Q: What does transition-state theory on r2SCAN+rVV10 (no better than guessing on published processes) give for the initial uptake of tetrakis(dimethylamido)hafnium after the inhibitor butanal (100 Pa; a layer with a one-molecule gap in each cell wherever it stays) on uncovered W(110) compared with a NH$_2$/NH$_3$ (3:1)-terminated AlN(0001) surface, one group per top Al atom (precursor at 10 Pa) (remark: this method missed its lab check on sticking probabilities; first steps on ideal surfaces, not a film's selectivity; the limits are for a further step that takes 1 s or no time; this approach missed its lab check on selectivity; uptake on AlN is rough; uptake on W(110) may be too high)?
A: The lower limit of log10 of the uptake-rate ratio W(110)/AlN at 150 °C is 4.1, the lower limit of log10 of the uptake-rate ratio W(110)/AlN at 250 °C is 2.8, the lower limit of log10 of the uptake-rate ratio W(110)/AlN at 350 °C is 2.0, the orders of magnitude by which uptake on W(110) is faster than on AlN at 150 °C, upper limit is 7.0, the orders of magnitude by which uptake on W(110) is faster than on AlN at 250 °C, upper limit is 5.2 and the orders of magnitude by which uptake on W(110) is faster than on AlN at 350 °C, upper limit is 3.9.